Q: What does MS2 give for tetragonal ordered In0.5Al0.5P (No. 115) (uniaxial [110] strain of -0.5%)?
A: The elastic strain energy is 0.142 meV per atom and the uniaxial stress σ (positive in tension) is -0.358 GPa.

Task: estimate the PBE result for La3ScO6 (R-3) (-1.5% biaxial strain in the (11-20) plane).
Answer: elastic strain energy 4.588 meV per atom and average in-plane stress (tensile positive) -2.865 GPa

Q: What does PBE give for rhombohedral ordered AgTa0.5Nb0.5O3 (No. 146) (biaxially strained by +2% in the (0001) plane, cell otherwise fixed)?
A: The elastic strain energy is 8.224 meV per atom and the average in-plane stress (tensile positive) is 5.294 GPa.

Task: estimate the PBE result for tetragonal ordered Cd0.5Zn0.5SnSb2 (No. 82) (uniaxial [100] strain of -2%).
Answer: elastic strain energy 1.465 meV per atom and uniaxial stress σ (positive in tension) -0.664 GPa

Q: What does MACE-MPA-0+D3(BJ) (machine-learned potential) give for orthorhombic LuLaO3 (uniaxial [001] strain of +3%)?
A: The elastic strain energy is 7.413 meV per atom and the uniaxial stress σ (positive in tension) is 5.640 GPa.

Q: What does MACE-MPA-0 (machine-learned potential) give for V3B4 (Immm) (+1.6% biaxial strain in the (001) plane, other dimensions held)?
A: The elastic strain energy is 11.36 meV per atom and the average in-plane stress (tensile positive) is 12.54 GPa.

Task: estimate the PBE+D3 result for orthorhombic AlIn2As2Sb (No. 44) (uniaxial [001] strain of -2%).
Answer: elastic strain energy 1.653 meV per atom and uniaxial stress σ (positive in tension) -0.891 GPa

Q: What does PBEsol give for monoclinic NiCoGeSi (No. 11) (under biaxial strain of -1.5% in the (001) plane)?
A: The elastic strain energy is 5.200 meV per atom and the average in-plane stress (tensile positive) is -4.565 GPa.

Q: What does HSE06 give for trigonal AlBaSiH (No. 156) (biaxially strained by -2.4% in the (0001) plane, cell otherwise fixed) (remark: doubtful: it includes the strain energy of another functional's geometry)?
A: The elastic strain energy is 24.91 meV per atom.

Task: estimate the r²SCAN+rVV10 result for Sn2SSe (Pmm2) (-1% uniaxial strain along [010]).
Answer: elastic strain energy 1.217 meV per atom and uniaxial stress σ (positive in tension) -1.488 GPa

Task: estimate the GFN1-xTB (tight binding) result for orthorhombic ordered Si0.125Ge0.875 (No. 25) (under biaxial strain of +1% in the (100) plane).
Answer: elastic strain energy 1.782 meV per atom and average in-plane stress (tensile positive) 1.096 GPa

Q: What does PET-MAD-S 1.6+D3(BJ) (machine-learned potential) give for a sheet of As2Te3 (+1.5% uniaxial strain along a shortest lattice vector)?
A: The elastic strain energy is 0.900 meV per atom and the uniaxial membrane stress (negative in compression) is 0.464 N/m.

Task: estimate the ADP (force field) result for hcp Cu (No. 194) (under biaxial strain of -2.4% in the (11-20) plane).
Answer: elastic strain energy 8.039 meV per atom and average in-plane stress (tensile positive) -4.425 GPa

Task: estimate the SevenNet-l3i5 (machine-learned potential) result for tetragonal NiTiSi2 (No. 123) (under biaxial strain of +1.5% in the (010) plane).
Answer: elastic strain energy 3.207 meV per atom and average in-plane stress (tensile positive) 2.551 GPa

Q: What does r2SCAN give for β-quartz SiO2 (uniaxially strained by +1% along [0001], zero transverse strain)?
A: The elastic strain energy is 0.693 meV per atom and the uniaxial stress σ (positive in tension) is 2.086 GPa.

Q: What does PET-OMAD-S (machine-learned potential) give for α-Si3N4 (No. 159) (uniaxial [11-20] strain of -1.5%)?
A: The elastic strain energy is 2.348 meV per atom and the uniaxial stress σ (positive in tension) is -4.791 GPa.

Q: What does SevenNet-l3i5 (machine-learned potential) give for orthorhombic GaCr3B4 (No. 47) (biaxially strained by +3.6% in the (001) plane, cell otherwise fixed)?
A: The elastic strain energy is 33.27 meV per atom and the average in-plane stress (tensile positive) is 15.34 GPa.

Task: estimate the LDA result for insoluble anhydrite (CaSO4) (under biaxial strain of -3% in the (010) plane).
Answer: elastic strain energy 12.69 meV per atom and average in-plane stress (tensile positive) -5.961 GPa

Task: estimate the vdW-DF result for Cu2InGaSe4 (I-4) (+1.5% uniaxial strain along [001]).
Answer: elastic strain energy 0.636 meV per atom and uniaxial stress σ (positive in tension) 0.507 GPa

Task: estimate the PBE result for monoclinic Mo2WTa (No. 10) (under biaxial strain of +2% in the (001) plane) (remark: doubtful).
Answer: elastic strain energy 16.46 meV per atom

Task: estimate the PBE result for orthorhombic IrW2NbO8 (No. 65) (shear strain of +1.12% between the [100] and [010] directions).
Answer: elastic strain energy 0.261 meV per atom and shear component of the stress tensor 0.489 GPa

Task: estimate the SevenNet-0 (machine-learned potential) result for a sheet of ordered MoTe1.5S0.5 (biaxially strained in plane by +2.4%).
Answer: elastic strain energy 9.568 meV per atom and avg. in-plane σ2D (tension > 0) 1.597 N/m

Q: What does SevenNet-l3i5 (machine-learned potential) give for monoclinic ordered In0.5Ga0.5AlO3 (No. 8) (under biaxial strain of -1.5% in the (100) plane)?
A: The elastic strain energy is 4.167 meV per atom and the average in-plane stress (tensile positive) is -4.021 GPa.

Task: estimate the LDA result for Sc2AlN3 (Immm) (-3% biaxial strain in the (001) plane).
Answer: elastic strain energy 31.75 meV per atom and average in-plane stress (tensile positive) -17.59 GPa